Computed values

| crystal | symmetry | case | theory | remark | substitutional energy [eV] |
|---|---|---|---|---|---|
| monoclinic Pb₇S₃Se₄ | Cm, monoclinic | substitutional Cl impurity at the Se site (site 1 of 4), 1 in 12 | r2SCAN meta-GGA | - | -0.19 |
| rhombohedral AlBNP | R3m, rhombohedral | substitutional Zn impurity at the Al site, 1 in 13 | r2SCAN+D3(BJ) | - | 2.03 |
| TiVRu | I4mm | Nb substituting for Ti, 1 in 9 | HSE06 hybrid DFT | - | 0.50 |
| perovskite GaYO₃ | - | substitutional S impurity at the O site (4-fold site), 1 in 24 | DFT (PBEsol) | - | 4.39 |
| cubic InAg₇ | Fm3̄m, cubic | substitutional Al impurity at the In site, 1 in 4 | r2SCAN meta-GGA | - | 0.06 |
| Cu3AsS4 | P-43m | Sc substituting for Cu, 1 in 12 | r2SCAN meta-GGA | - | -2.89 |
| A15 IrNb₃ | - | substitutional Ge impurity at the Nb site, 1 in 24 | TM | doubtful: it includes the strain energy of another functional's geometry | 0.07 |
| delafossite AgAlO2 | R-3m | Cd substituting for Ag, 1 in 7 | DFT-LDA | doubtful: it includes the strain energy of another functional's geometry | 0.26 |
| cubic CsYbBr3 | Pm-3m | Cl substituting for Br, 1 in 24 | DFT (PBEsol) | - | -0.35 |
| monoclinic NbZrB₂ | C2, monoclinic | substitutional N impurity at the B site (9-fold site), 1 in 14 | MS-PBEl | - | 1.21 |
| orthorhombic SnSi₅ | Cmc2₁, orthorhombic | substitutional In impurity at the Si site (site 2 of 5), 1 in 30 | OFR2 | doubtful: it includes the strain energy of another functional's geometry | 0.71 |
| trigonal ordered Mg₀.₃₇₅Zn₀.₆₂₅S₀.₆₂₅Te₀.₃₇₅ | P3m1, trigonal | substitutional Sb impurity at the Zn site (site 5 of 5), 1 in 15 | r2SCAN meta-GGA | - | 2.76 |
| orthorhombic osmium disilicide (OsSi₂) | Cmce, orthorhombic | substitutional Mn impurity at the Os site (site 2 of 2), 1 in 8 | r2SCAN+rVV10 | doubtful: it includes the strain energy of another functional's geometry | 0.77 |
| HfTiGa2 | P4/mmm | Sc substituting for Hf, 1 in 8 | DFT (PBEsol) | - | -0.19 |
| tetragonal Nb₄O₅ | P4₂/nmc, tetragonal | substitutional Se impurity at the O site (site 1 of 2), 1 in 20 | r2SCAN meta-GGA | - | 5.69 |
| ScZrRh2 | P4/mmm | Hf substituting for Sc, 1 in 8 | r2SCAN meta-GGA | - | 0.41 |
| Pt2Si3 | P63/mmc | Re substituting for Si (4-fold site), 1 in 18 | HSE06 hybrid DFT | doubtful: it includes the strain energy of another functional's geometry | 3.10 |
| hexagonal In₂Pt₃ | P6₃/mmc, hexagonal | substitutional Pd impurity at the Pt site, 1 in 24 | DFT (PBEsol) | - | -0.10 |
| orthorhombic Co₂Y₅Si | Fmmm, orthorhombic | substitutional Hf impurity at the Y site (5-fold site), 1 in 20 | DFT (PBEsol) | - | 0.21 |
| orthorhombic AuY₂ | Pnma, orthorhombic | substitutional Pd impurity at the Au site, 1 in 8 | DFT (PBEsol) | - | 0.18 |
| hexagonal Zr₇Hf₂ | P6̄2m, hexagonal | substitutional Nb impurity at the Zr site (11-fold site), 1 in 21 | r2SCAN meta-GGA | - | 0.46 |
| monoclinic V₂NiSe₆ | C2/m, monoclinic | substitutional Hf impurity at the vanadium site, 1 in 6 | HSE06+D3(BJ) | - | -1.42 |
| ordered GaTe₀.₅S₀.₅ | - | substitutional Si impurity at the Ga site (next to 1 Ga, 1 S and 2 Te) in a sheet, 1 in 16 | WC | doubtful: it includes the strain energy of another functional's geometry | 1.23 |
| hexagonal ordered InSe₀.₇₅S₀.₂₅ | P6₃mc, hexagonal | substitutional As impurity at the Se site (site 3 of 3), 1 in 18 | rVV10 | - | 1.46 |
| BaPd2Al3 | Cmcm | Au substituting for Pd, 1 in 8 | LAK | doubtful: it includes the strain energy of another functional's geometry | 0.48 |
| trigonal InZnSc | P31m, trigonal | substitutional Mg impurity at the Zn site (next to 3 In and 6 Sc), 1 in 9 | PET-MAD-S 1.6 (machine-learned potential) | - | 0.65 |
| Mg2NiGa8 | Cmmm | Pb substituting for Ga (site 2 of 3), 1 in 24 | PET-OMAD-S (machine-learned potential) | - | 0.68 |
| hcp cobalt metal | P6₃/mmc, hexagonal | Be at a substitutional site, 1 in 36 | TM | doubtful: it includes the strain energy of another functional's geometry | -0.05 |
| monoclinic Zr₃Sc₂C₄ | C2/m, monoclinic | substitutional Nb impurity at the Zr site (6-fold site), 1 in 9 | DFT (PBEsol) | - | 0.03 |
| TiSi2-type Al₂Ru | - | substitutional Fe impurity at the Ru site, 1 in 16 | r2SCAN meta-GGA | - | 1.90 |
| tetragonal indium monobismuthide (InBi) | P4/nmm, tetragonal | substitutional Ru impurity at the In site, 1 in 16 | PET-OMat-S (machine-learned potential) | - | 1.03 |
| Sc4In3N7 | Imm2 | Sn substituting for In (site 3 of 3), 1 in 6 | r2SCAN meta-GGA | - | 1.07 |